Calculated properties

Within RPBE on rescaled r²SCAN geometries, B trapped at a vacancy of N in Nb4N3 (I4/mmm) (the lowest of the inequivalent N sites, B next to 6 Nb) (remark: not checked against measurements; includes the vacancy's move to another kind of site; a site further from the vacancy may bind it more) is found to have an interstitial B–vacancy binding energy without zero-point correction (positive = attractive) of -0.05 eV and a B–vacancy binding energy (relative to interstitial B, positive for attraction, with r2SCAN ZPE correction) of -0.06 eV.
Within optB88-vdW//rev-vdW-DF2, SiHI2 adsorbed on Ni/Si-terminated NiSi(111) precovered with 6.9 Cl per nm² (1.16 nm² cell) (remark: the same calculation in rev-vdW-DF2 missed its lab check on clean surfaces; an adsorbed state may be short-lived) is found to have a ΔE_ads relative to the clean surface (positive = weaker adsorption) of 1.24 eV.
A Mg dopant on a Si site paired with a Ti dopant on a Si site in beta-Si3N4 (charge -1, C1 symmetry, atom: the defect's Mg, with 4 N as neighbours) was studied in DFT (r2SCAN), where its largest eigenvalue of the on-site force-constant matrix (all other atoms held fixed) equals 22.1 eV/Å², its middle eigenvalue of the on-site force-constant matrix with all other atoms held fixed equals 18.2 eV/Å² and its minimum principal value of the onsite force-constant tensor Φ_ii (all other atoms clamped) equals 12.6 eV/Å².
Within r²SCAN with HSE06 band edges, a Cu dopant on an Al site in ordered In0.5Al0.5P (P-4m2) (remark: not converged with the cell's size; less sure for a partly filled d or f shell; a charge may not be stable; this method missed its lab check) is found to have a (+1/0) thermodynamic transition level above the valence band edge of 0.05 eV and a (+1/0) thermodynamic transition level below the conduction band edge of 2.22 eV.
Within DFT (r2SCAN), h-BN-like AlN with 6.25% Hf and 2.08% compensating vacancies on the cation sublattice, constrained to be planar (in-plane cell vectors of the wurtzite phase's (0001) plane scaled by +3% biaxial strain, one special quasi-random Al44Hf3N48 cell) (remark: the same calculation in HSE06 missed its lab check) is found to have a calculated E_g (counting any defect levels) of 3.30 eV.
An ordered monolayer of the carboxylic acid C19H38O2 (R-COOH → RCOO* + ½ H2, R = octadecyl) on clean β-Mo2N(001) slab (3.69 molecules/nm², 2 per cell) was studied in optB88-vdW on rev-vdW-DF2 geometries (remark: not checked against measurements; r2SCAN+rVV10's magnetism here may be an artefact; noisy by about 0.05 eV), where its work function Φ of the uncoated substrate equals 4.15 eV.
Within r²SCAN+rVV10, magnesium and germanium co-doped zinc blende AlN, 16.7 at.% Mg and 16.7 at.% Ge on the cation sublattice (σ = 0, single SQS configuration, Al32Mg8Ge8N48) is found to have an effective coordination number of nitrogen of 3.8 and a mean bond distance of N to its bonded neighbours of 1.904 Å.
Within r²SCAN+rVV10, a Ga dopant on a Zn site in ordered Mg0.5Zn0.5Se (P-4m2) (alloy with an ordered atomic arrangement) is found to have a no. of unpaired electrons for defect charge +1 of 0.0 and a no. of unpaired electrons for defect charge 0 of 1.
The band of the Si-O stretch of OH bonded to Si (one mode per cell) at the reacting site after the step O-H* + GaMe3 → O-GaMe2* + CH4 on OH-terminated α-cristobalite SiO2(101) with 4.9 single Si-OH groups per nm² (1.6 nm² per periodic cell) was studied in DFT (PBEsol) (remark: the product may have lower forms), where its average length of the bonds undergoing the stretching vibration equals 1.639 Å.
A Ta dopant on a Hf site paired with an Y dopant on a Hf site in monoclinic HfO2 (charge -1, spin 1/2, about C1 symmetry, nucleus: Hf with 7 O at 2.06 to 2.25 Å, 3.43 Å from the atom with the most spin) was studied in PBEsol on HSE06 geometries, where its Voronoi spin population of the atom equals 0.020 electrons.
Within RPBE, H diffusion along the coincidence interface of Cu(111) with Al-terminated α-Al2O3(0001) (matched at 13:4 surface cells, rotated by 13.9°, Al2O3 strained by -4.2% and -4.2%) (remark: the same calculation in r2SCAN missed its lab check; an idealized interface; the cell's two interfaces act on each other across the thin layer) is found to have a relative energy of substitutional H, referenced to the most stable H state there of 0.00 eV and an energy of the H interstitial relative to the lowest-energy H configuration there of 0.29 eV.
Substitutional Be paired with substitutional Ge in diamond (C) (charge -1, spin 1/2, about C3v symmetry, nucleus: Be with 3 C at 1.61 Å and 1 Ge at 1.88 Å, part of the defect, 1.88 Å from the atom with the most spin) was studied in DD-PBE0 on HSE06 geometries, where its isotropic hyperfine coupling constant for ⁹Be equals -23.2 MHz, its dipolar hyperfine coupling constant T of ⁹Be (A∥ = a_iso + 2T) equals -4.46 MHz, its beryllium-9 nuclear quadrupole coupling constant (NQCC) equals 1.89 MHz and its Voronoi spin population of the atom equals 0.206 electrons.
NF3 on a (2×1)-O overlayer at threefold hollows on W(110), θ_O = 1/2 ML (intact molecule, surface coverage 0.88 nm^-2) was studied in r²SCAN+rVV10 (remark: at best metastable, as a reacted form is lower in r2SCAN+rVV10), where its net atoms-in-molecules (Bader) charge on the adsorbate equals -0.02 e and its ΔΦ equals -0.17 eV.
Within RPBE//rev-vdW-DF2, the reaction Hf(NH3)Cp2Cl* → Hf(NH2)Cp2Cl* + H* on Hf/N-terminated HfN(100) (remark: this method puts whole depositions too far uphill) is found to have a ΔE_rxn (species adsorbed separately) of -1.38 eV.
Within r²SCAN molecular dynamics, the recoil ejection of Br from the surface of clean Mo(110) surface after addition of 1.2 Br/nm² (individual trajectory of bromine recoiling perpendicularly outward from the very top of the slab, initial kinetic energy 4.379 eV, 3 Br–Mo bonds to the surface, 0 K, 0.84 nm² cell) is found to have an outward normal displacement of Br at t = 16.61 fs of 0.53 Å, an outward normal displacement of Br at t = 35.69 fs of 1.06 Å, an outward normal displacement of Br at t = 54.23 fs of 1.50 Å, an outward normal displacement of Br at t = 80.84 fs of 2.03 Å, an outward normal displacement of Br at t = 113.35 fs of 2.56 Å and an outward normal displacement of Br at t = 149.35 fs of 3.06 Å.
the elementary step CH3CH(CH2)NCHCHNCH(CH3)CH3* + * → CH3CH(CH3)NCHCHNC(CH2)CH3* + H* on NiAl(100) with Al termination was studied in optB88-vdW//rev-vdW-DF2 (remark: not checked against measurements), where its ΔE_rxn (species adsorbed separately) equals -0.05 eV.
Within r²SCAN+rVV10, the reaction Si-C + HCl → Si-Cl + H-C of one molecule with one Si-C bond in amorphous SiOCN with 11% H (modelled as Si40O40N18C10H14) (at one 2.03 Å bond picked for a low transition state, with the attacked Si bonded to 1 O, 1 N and 2 C, and the leaving C to 4 Si at angles of 99°, 115° and 116° to the bond, in the product) (remark: the glass is a bond-switching model) is found to have a Si–C distance (attacked atom to leaving atom) of 3.43 Å, a Si–Cl distance (attacked atom to the molecule's Cl) of 2.12 Å, a separation between the incoming molecule's Cl and the transferred H of 3.47 Å and a r(leaving C···transferred H) of 1.09 Å.
Substitutional I in diamond cubic Si (Fd-3m) (net charge +2, 1 unpaired e⁻, 1E20 defects/cc, free-carrier scattering omitted) was studied in PBEsol (partly with r²SCAN force constants) + T-matrix and Boltzmann transport (remark: the same calculation in r2SCAN missed its lab check on dopants that give free carriers; leaves out scattering by the defect's spin or reorientation; from a small supercell, whose images affect the defect strongly), where its lattice thermal conductivity κ_L at 200 K equals 63.1 W/(m·K), its lattice thermal conductivity κ_L at 400 K equals 37.9 W/(m·K) and its lattice thermal conductivity κ_L at 600 K equals 27.7 W/(m·K).
silicon-doped GeO2 in the rutile (P42/mnm) structure (Si on 2.08% of Ge sites, 7.5×10²⁰ Si atoms per cm³) (periodically repeated neutral dopants, lattice constants fixed at the undoped r2SCAN values, no SOC) was studied in TASK on r²SCAN geometries (remark: not checked against measurements), where its free carriers per dopant in the host bands equals 0.00.
Within r²SCAN+rVV10, wurtzite GaN with Li on 8.33% of the cation sites and Ti on 16.7% of the cation sites (stress-free, one quasi-random Ga36Ti8Li4N48 cell, uniform polarization reversal through the layered hexagonal structure) is found to have a mean anion displacement relative to the cations of 1.243 Å and a mean effective charge of an anion over its switching displacement of -3.02 e.
Within DD-RSH-CAM, Zn on Nb's site in B-Nb2O5 (C2/c) (remark: a further charge may be stable) is found to have a most positive stable charge state of 3 e and a lowest stable charge state of -3 e.
a single W adatom at an A step (with a square microfacet) of Pd(111) was studied in RPBE (remark: the same calculation in r2SCAN+rVV10 missed its lab check on metal adatoms; the adatom is metastable, as it's lower once it enters or rearranges the surface; the slab's magnetism may be an artefact), where its E_ads at the step foot (vs. free atom, negative = bound) equals -6.417 eV.
Mg at an interstitial site in ordered Ga0.875Al0.125As (F-43m) (ordered compound, μ_i set to the pure elements) was studied in hybrid DFT (HSE06) (remark: a lower state may be missing; not checked against measurements), where its defect formation energy E^f for a mid-gap Fermi level equals 1.25 eV, its lowest-formation-energy charge state at midgap equals 2 e and its E_form at the VBM (q = +2) equals -0.23 eV.
Within RPBE on r²SCAN geometries, an In dopant on a N site in V2N (P-31m) (most favorable crystallographically distinct site) (remark: not checked against measurements) is found to have an In impurity formation energy, referenced to bulk In and N2 of 8.83 eV.